Computed values

Crystal	Symmetry	Theory	Result
Bi7 Lu1 O72 V24	C2	HSE06 hybrid DFT	theoretical E$_g$ (with SOC) 3.72 eV
LuIn7Al24P32	P-43m	r2SCANh	theoretical E$_g$ (with SOC) 2.43 eV; D$_{calc}$ 3.13 g/cm3; decomposition energy (negative if stable) 41 meV atom⁻¹
Mo1 O36 W11	Pmmm	HSE06 hybrid DFT	theoretical E$_g$ (with SOC) 1.56 eV
Th(HF)(HNO3)15(XeF2)14(NO3)XeF3	Cm	HSE06 hybrid DFT	theoretical E$_g$ (with SOC) 2.09 eV
Bi3 Cu4 Lu1 O32 W8	P$\bar{1}$	HSE06 hybrid DFT	theoretical E$_g$ (with SOC) 2.06 eV; D$_{calc}$ 7.92 g/cm3; decomposition energy (negative if stable) 26 meV atom⁻¹
Ca1 Hg7 Se32 Zn24	Cm	HSEsol	theoretical E$_g$ (with SOC) 1.59 eV; D$_{calc}$ 6.03 g/cm3; decomposition energy (negative if stable) 22 meV atom⁻¹
Al31 Lu1 P16 Sb16	C2	HSEsol	theoretical E$_g$ (with SOC) 1.64 eV; D$_{calc}$ 3.69 g/cm3; decomposition energy (negative if stable) 63 meV atom⁻¹
As8 F48 N8 S15 Te1	Cm	HSE06 hybrid DFT	theoretical E$_g$ (with SOC) 1.92 eV
Al12 In1 N24 Sc11	Pm	HSE06 hybrid DFT	theoretical E$_g$ (with SOC) 4.24 eV; D$_{calc}$ 3.60 g/cm3; decomposition energy (negative if stable) 189 meV atom⁻¹
Mg8Hg8Cd16OSe31	Cm	HSEsol	theoretical E$_g$ (with SOC) 1.26 eV; D$_{calc}$ 5.81 g/cm3; decomposition energy (negative if stable) 52 meV atom⁻¹
Sr8Bi11SbO38	P2	r2SCANh	theoretical E$_g$ (with SOC) 1.61 eV; D$_{calc}$ 6.87 g/cm3; decomposition energy (negative if stable) 69 meV atom⁻¹
ordered Mg$_{0.5}$Hg$_{0.25}$Cd$_{0.0625}$Zn$_{0.1875}$S	I$\bar{4}$m2	r2SCANh	theoretical E$_g$ (with SOC) 2.73 eV; D$_{calc}$ 4.13 g/cm3; decomposition energy (negative if stable) 29 meV atom⁻¹
HfZr7O16	P1	HSE06 hybrid DFT	theoretical E$_g$ (with SOC) 5.51 eV
Co5 Hg1 O42 Si12 Sr12	P1	r2SCANh	theoretical E$_g$ (with SOC) 3.17 eV; D$_{calc}$ 4.21 g/cm3; decomposition energy (negative if stable) 22 meV atom⁻¹
Ca7 Hg1 Nb16 O32	Cm	r2SCANh	theoretical E$_g$ (with SOC) 0.53 eV; D$_{calc}$ 5.86 g/cm3; decomposition energy (negative if stable) 55 meV atom⁻¹
ordered Bi$_2$In$_{0.75}$Ga$_{0.25}$NbO$_7$	P2/m	HSE06 hybrid DFT	theoretical E$_g$ (with SOC) 2.56 eV; D$_{calc}$ 8.06 g/cm3; decomposition energy (negative if stable) 64 meV atom⁻¹
ordered Cu$_2$W$_{0.125}$Mo$_{0.875}$O$_4$	I222	r2SCANh	theoretical E$_g$ (with SOC) 2.37 eV; D$_{calc}$ 4.79 g/cm3; decomposition energy (negative if stable) 60 meV atom⁻¹
Cu1 Li23 Nb8 O32	Cm	HSE06 hybrid DFT	theoretical E$_g$ (with SOC) 3.28 eV; D$_{calc}$ 4.13 g/cm3; decomposition energy (negative if stable) 14 meV atom⁻¹
ordered In$_{1.875}$Al$_{0.125}$TeSe$_2$	Cm	HSEsol	theoretical E$_g$ (with SOC) 2.03 eV; D$_{calc}$ 4.97 g/cm3; decomposition energy (negative if stable) 5 meV atom⁻¹
Ga24Al7BN32	P1	r2SCANh	theoretical E$_g$ (with SOC) 3.70 eV; D$_{calc}$ 5.53 g/cm3; decomposition energy (negative if stable) 36 meV atom⁻¹
Sr12Lu23InO48	Cm	HSE06 hybrid DFT	theoretical E$_g$ (with SOC) 4.74 eV
Fe1 Hg1 Mg14 O32 Si8	P$\bar{1}$	r2SCANh	theoretical E$_g$ (with SOC) 2.55 eV; D$_{calc}$ 3.77 g/cm3; decomposition energy (negative if stable) 44 meV atom⁻¹
Zn8Ge4Si4AsP15	P1	r2SCANh	theoretical E$_g$ (with SOC) 1.88 eV; D$_{calc}$ 3.90 g/cm3; decomposition energy (negative if stable) 4 meV atom⁻¹
Al40 O96 Sb1 Sc23	C222	HSE06 hybrid DFT	theoretical E$_g$ (with SOC) 3.98 eV